Computed values

According to DFT (r2SCAN), an O atom (bonded to 2 In and 2 Zn; 2.95 Å from the defect) at interstitial H (charge -1; as a hydroxyl; nearest metals Ga at 2.2 Å, Zn at 2.2 Å, Ga at 2.5 Å, Zn at 2.6 Å and In at 3.1 Å) in amorphous phase of In-Ga-Zn-O with 4:2:3 cation stoichiometry (remark: such values missed their lab check; a learned potential made the glass; metals trap two of the electrons, and in HSE06 such forms are almost never as stable as charge +1; includes a lasting rearrangement of the glass) has a quadrupole coupling C_Q of ¹⁷O of -2.51 MHz and a field-gradient asymmetry η of 0.62. At the HSE06 on r²SCAN geometries level, an O atom (bonded to 2 Ga and 1 Zn; 2.94 Å from the defect) at interstitial H (charge -1; as a hydroxyl; nearest metals Zn at 2.4 Å, Zn at 2.4 Å, Ga at 2.5 Å, In at 2.9 Å and Ga at 2.9 Å) in amorphous InGaZnO4 with a low mass density of 5.53 g cm⁻³ (remark: such values missed their lab check; a learned potential made the glass; metals trap two of the electrons, and in HSE06 such forms are almost never as stable as charge +1; includes a lasting rearrangement of the glass) shows a quadrupole coupling C_Q of ¹⁷O of 4.50 MHz. According to DFT (r2SCAN), an O atom (bonded to 2 Ga and 1 Zn; 3.35 Å from the defect) at an O vacancy (charge +2; the missing O was bonded to 1 In, 1 Ga and 1 Zn; nearest metals Zn at 2.4 Å, In at 2.9 Å, Ga at 3.2 Å, Ga at 3.3 Å and Ga at 3.4 Å) in amorphous phase of In-Ga-Zn-O with 1:3:2 cation stoichiometry (remark: such values missed their lab check; a learned potential made the glass) has a quadrupole coupling C_Q of ¹⁷O of 6.56 MHz and a field-gradient asymmetry η of 0.29. At the DFT (r2SCAN) level, an O atom (bonded to 3 Ga; 2.38 Å from the defect) at an O vacancy (charge +2; the missing O was bonded to 3 Ga; nearest metals Ga at 2.2 Å, Ga at 2.2 Å, Ga at 2.8 Å, Ga at 3.3 Å and Zn at 3.4 Å) in amorphous Ga-Zn mixed oxide with a molar Ga-to-Zn ratio of 2:1 (remark: such values missed their lab check; a learned potential made the glass; includes a lasting rearrangement of the glass) shows a quadrupole coupling C_Q of ¹⁷O of 5.56 MHz and a field-gradient asymmetry η of 0.26. According to DFT (r2SCAN), an O atom (bonded to 3 In and 1 Zn at 2.02 to 2.28 Å) in amorphous phase of In-Ga-Zn-O with 3:1:2 cation stoichiometry (defect-free, melt-quenched sample 6) (remark: such values missed their lab check; a learned potential made the glass) has a quadrupole coupling C_Q of ¹⁷O of -1.97 MHz and a field-gradient asymmetry η of 0.66. According to HSE06 on r²SCAN geometries, an O atom (bonded to 1 Ga and 3 Zn; 3.90 Å from the defect) at an O vacancy (charge +2; the missing O was bonded to 1 In and 2 Ga; nearest metals In at 1.8 Å, Ga at 2.1 Å, Ga at 2.9 Å, Zn at 3.2 Å and Ga at 3.3 Å) in amorphous phase of In-Ga-Zn-O with 1:2:1 cation stoichiometry (remark: such values missed their lab check; a learned potential made the glass) has a quadrupole coupling C_Q of ¹⁷O of -4.09 MHz. According to HSE06 on r²SCAN geometries, an O atom (bonded to 5 Zn; to 1 In and 3 Zn without the defect; 2.54 Å from the defect) at interstitial H (charge -1; as H on metal; nearest metals Zn at 1.7 Å, Zn at 1.9 Å, In at 2.5 Å, Zn at 2.6 Å and Zn at 2.7 Å) in amorphous In-Zn oxide (In:Zn = 1:5) (remark: such values missed their lab check; a learned potential made the glass; usually not the lowest form at this charge; the sign means little, as η is near 1) has a quadrupole coupling C_Q of ¹⁷O of -1.06 MHz. At the LAK on r²SCAN geometries level, an O atom (bonded to 2 In and 1 Zn; 3.30 Å from the defect) at an O vacancy holding one H (charge -1; as H on metal; the missing O was bonded to 4 In; nearest metals In at 1.9 Å, In at 2.4 Å, In at 2.7 Å, In at 2.9 Å and In at 3.5 Å) in amorphous phase of In-Ga-Zn-O with 2:1:1 cation stoichiometry (remark: such values missed their lab check; a learned potential made the glass; it may ionize in a larger cell; metals trap two of the electrons, and in HSE06 such forms are almost never as stable as charge +1) shows a quadrupole coupling C_Q of ¹⁷O of -3.61 MHz. At the DFT (r2SCAN) level, an O atom (bonded to 2 In and 2 Zn; 3.37 Å from the defect) at interstitial H (charge +1; as a hydroxyl; nearest metals In at 2.4 Å, In at 2.8 Å, Zn at 2.8 Å, In at 2.8 Å and In at 2.9 Å) in amorphous phase of In-Ga-Zn-O with 3:1:1 cation stoichiometry (remark: such values missed their lab check; a learned potential made the glass) shows a quadrupole coupling C_Q of ¹⁷O of -3.33 MHz and a field-gradient asymmetry η of 0.69. According to DFT (r2SCAN), an O atom (bonded to 1 In and 3 Zn at 1.95 to 2.07 Å) in amorphous In-Ga-Zn oxide (In:Ga:Zn = 1:3:6) (defect-free, quenched sample 1) (remark: such values missed their lab check; a learned potential made the glass) has a quadrupole coupling C_Q of ¹⁷O of -3.54 MHz and a field-gradient asymmetry η of 0.27. According to DFT (r2SCAN), an O atom (bonded to 4 In; 3.24 Å from the defect) at interstitial H (charge +1; as a hydroxyl; nearest metals Zn at 2.5 Å, Zn at 2.5 Å, In at 2.8 Å, In at 2.9 Å and In at 3.1 Å) in amorphous In-Zn mixed oxide with a molar In-to-Zn ratio of 1:1 (remark: such values missed their lab check; a learned potential made the glass) has a quadrupole coupling C_Q of ¹⁷O of -1.65 MHz and a field-gradient asymmetry η of 0.29. At the LAK on r²SCAN geometries level, an O atom (bonded to 4 In; 2.38 Å from the defect) at an O vacancy (charge +2; the missing O was bonded to 4 In; nearest metals In at 2.2 Å, In at 2.2 Å, In at 2.7 Å, In at 3.4 Å and In at 3.7 Å) in amorphous phase of In-Ga-Zn-O with 4:1:1 cation stoichiometry (remark: such values missed their lab check; a learned potential made the glass; includes a lasting rearrangement of the glass) shows a quadrupole coupling C_Q of ¹⁷O of -2.91 MHz.